Computed values

At the rev-vdW-DF2//r2SCAN+rVV10 level, the etch step (*N)3Si(NH2) + HF(g) + HF(g) → (*N)2SiF(NH2) + *NH + HF(g) (HF breaking the Si-N back bond, with a second HF as the proton's relay) on β-Si₃N₄(101̄0) with surface group densities of 4.5 nm⁻² for NH₂ and 4.5 nm⁻² for NH (1.32 nm² cell) (remark: not checked against measurements; a lower adsorbed state, with the proton already passed, may exist; a proton is already shared or passed in the adsorbed state) shows a pre-reaction coadsorption energy of the two molecules (negative values indicate binding) of -1.91 eV. At the LDA + Landauer transport level, the Σ9 (114)[1-10] symmetric tilt grain boundary in rock-salt HfN (remark: the same calculation in r2SCAN missed its lab check on pure metals' clean boundaries; its magnetic state is unsure) shows a specific resistance, ↑ spin channel only of 4.44 fΩ m² and a specific resistance for spin-down electrons of 4.44 fΩ m². According to PBEsol, a free-standing 0.74 nm thick (11-20) film of Co (P63/mmc) (6 atomic layers, 300 K, current along [0001]) (remark: not checked against measurements) has a ballistic conductance per unit width at E − EF = -0.2 eV of 9.88 G₀/nm, a ballistic conductance per unit width at E − EF = -0.1 eV of 9.34 G₀/nm, a ballistic conductance per unit width at E − EF = +0.1 eV of 10.2 G₀/nm and a ballistic conductance per unit width at E − EF = +0.2 eV of 11.8 G₀/nm. According to harmonic transition-state theory on optB88-vdW//rev-vdW-DF2, the reaction AlH2(Cp)* → AlH(Cp)* + H* on Al-terminated Al3Ti(110) (remark: the same calculation in rev-vdW-DF2 missed its lab check on barriers) has a log10 of the forward rate constant in s⁻¹ at 200 °C of 8.7, a log10 of the forward rate constant in s⁻¹ at 300 °C of 9.6, a log10 of the forward rate constant in s⁻¹ at 400 °C of 10.2, a log10(k_rev/s⁻¹) at 300 °C, per site at unit coverages of 10.6 and a log10 of the reaction probability per incident gas molecule at 300 °C of 0.0. According to PBE0-D3(BJ)//ωB97X-D3(BJ), gaseous MoO2(OMe) (name: methoxodioxomolybdenum) (remark: not checked against measurements) has a vertical ionization energy of 8.95 eV, an adiabatic IE of 8.60 eV, a vertical electron affinity (VEA) of 1.47 eV, an adiabatic electron affinity (EA_a) of 1.68 eV and a first VDE of the corresponding monoanion of 1.80 eV. At the HSE06 level, an O vacancy near the interfaces of HfO₂ over SiO₂ on Si(110) (1.0 Å into the amorphous SiO2 from interface 2, the first interface of SiO2 with HfO2, at a site bonded to 2 Hf + 1 Si) (remark: one site in one model; one charge is only metastable; includes a wider rearrangement of the stack; this method missed its lab check) shows a defect level (+2/0) above EV of silicon of -0.03 eV, a (+2/0) charge transition level below the CBM of Si of 1.15 eV, a (+2/0) charge transition level above the VBM of amorphous SiO₂ of 3.65 eV, a trap depth below the conduction band of amorphous SiO₂, +2/0 transition of 3.82 eV, a (+2/0) charge transition level above the VBM of amorphous HfO₂ of 2.83 eV and a trap depth below the conduction band of amorphous HfO₂, +2/0 transition of 2.73 eV. At the r2SCAN-D4/SMD//B3LYP-D4 with no outer waters level, the displacement of 2 H₂O from [Ni(H₂O)₆]²⁺(aq) by C₃H₂O₄²⁻(aq) to form [Ni(C₃H₂O₄)(H₂O)₄](aq) (ligand, in any protonation state: malonate) (remark: the same calculation in ωB97M-V/SMD missed its lab check; the method's mean absolute error on like measurements is 8.8 log units) shows a log₁₀ K_bind (25 °C) of 15.5. At the RPBE//rev-vdW-DF2 level, nickel triphosphide (Im3̄, cubic) (remark: not checked against measurements) shows a heat of formation at 298 K from solid nickel and black phosphorus, with harmonic phonons of -0.309 eV per atom. At the PBEsol on rescaled r2SCAN geometries level, a free-standing 0.66 nm diameter [110] nanowire of niobium monophosphide (I4₁md, tetragonal) (10 atoms per repeat, as Nb5P5, 300 K, current along the wire) (remark: not checked against measurements; partly reconstructed from the ideal cut) shows a conductance in the ballistic limit of 3.33 G₀, a ballistic conductance normalised to cross-sectional area of 0.773 ×10¹⁵ S/m², a per-area ballistic conductance ratio (G/A)/(G/A)_bulk of 10.7 and a conductivity relative to bulk at the same constant relaxation time of 10.3. According to r2SCAN+rVV10, the reaction Si-CH3 + H2O → Si-OH + CH4 of one molecule with one Si-CH3 bond in amorphous carbon-doped silicon oxide (SiCOH) with a methyl/Si molar ratio of unity (represented by Si₂₂C₂₂O₃₃H₆₆) (mean over 3 typical bonds) (remark: this method missed its lab check on reaction energies; the glass is a bond-switching model) has an overall reaction energy from the separated molecule and glass to the reacted glass and gaseous by-product (negative if exothermic) of -1.20 eV. According to B3LYP-D4/C-PCM with no outer waters, the aqueous [Hg(NH₃)₄]²⁺ ion (tetrahedral, singlet) has a shortest bond length from Hg to ammonia of 2.302 Å and a longest bond length from Hg to ammonia of 2.307 Å. At the PBEsol level, the antiphase boundary on (1 1 0) with displacement vector 1/2[1 -1 0] in L12 Al3Li (remark: not checked against measurements) shows an antiphase boundary energy γ_APB of 0.129 J/m2.